DFT results

BaAg₂SiSe₄ (space group I222), gap: HSE06, wavelength: 589, thickness: 500 by r2SCAN+rVV10 with independent particles and HSE06's gap, at long wavelengths -> index of refraction n(λ → ∞) at the independent-particle level 2.56, static birefringence Δn (IPA) 0.165
RbKP2O6 (space group C2), gap: HSE06, wavelength: 589, thickness: 500 by r2SCAN with independent particles and HSE06's gap, at long wavelengths -> index of refraction n(λ → ∞) at the independent-particle level 1.51, static birefringence Δn (IPA) 0.021
SrAg₂SiS₄ (space group I-42m), gap: HSE06, wavelength: 589, thickness: 500 by r2SCAN+rVV10 with independent particles and HSE06's gap, at long wavelengths -> index of refraction n(λ → ∞) at the independent-particle level 2.39, static birefringence Δn (IPA) 0.179
rubidium zinc arsenide RbZn₄As₃ (space group P4/mmm), gap: HSE06, wavelength: 589, thickness: 500 by r2SCAN with independent particles and HSE06's gap, at long wavelengths -> index of refraction n(λ → ∞) at the independent-particle level 3.18, static birefringence Δn (IPA) 0.116
LaWN3 (space group Pna21), gap: G0W0, wavelength: 589, thickness: 500 by r2SCAN with independent particles and G0W0's gap, at long wavelengths -> index of refraction n(λ → ∞) at the independent-particle level 3.31, static birefringence Δn (IPA) 0.337
NaAg(NO₂)₂ (space group Cm), gap: HSE06, wavelength: 589, thickness: 500 by r2SCAN with independent particles and HSE06's gap, at long wavelengths -> index of refraction n(λ → ∞) at the independent-particle level 1.74, static birefringence Δn (IPA) 0.454
lithium thallium silver telluride LiTl₂AgTe₂ (space group P-4m2), gap: HSE06, wavelength: 589, thickness: 500 by r2SCAN+rVV10 with independent particles and HSE06's gap, at long wavelengths -> index of refraction n(λ → ∞) at the independent-particle level 3.31, static birefringence Δn (IPA) 0.111
barium aluminum hydride Ba₂AlH₇ (space group C2/c), gap: G0W0, wavelength: 589, thickness: 500 by r2SCAN with independent particles and G0W0's gap, at long wavelengths -> index of refraction n(λ → ∞) at the independent-particle level 1.88, static birefringence Δn (IPA) 0.029
KAg2BS3 (space group P2/c), gap: HSE06, wavelength: 589, thickness: 500 by r2SCAN+rVV10 with independent particles and HSE06's gap, at long wavelengths -> index of refraction n(λ → ∞) at the independent-particle level 2.31, static birefringence Δn (IPA) 0.150
MnTi(BO₃)₂ (space group R-3), gap: HSE06, wavelength: 589, thickness: 500 by r2SCAN+U with independent particles and HSE06's gap, at long wavelengths -> index of refraction n(λ → ∞) at the independent-particle level 2.02, static birefringence Δn (IPA) 0.072
Sn₂Ge₅Te₂I₁₀ (space group P-3m1), gap: HSE06, wavelength: 589, thickness: 500 by r2SCAN+rVV10 with independent particles and HSE06's gap, at long wavelengths -> index of refraction n(λ → ∞) at the independent-particle level 3.19, static birefringence Δn (IPA) 0.313
Li2FeO3 (space group Fdd2), gap: HSE06, wavelength: 589, thickness: 500 by r2SCAN+U with independent particles and HSE06's gap, at long wavelengths -> index of refraction n(λ → ∞) at the independent-particle level 2.48, static birefringence Δn (IPA) 0.115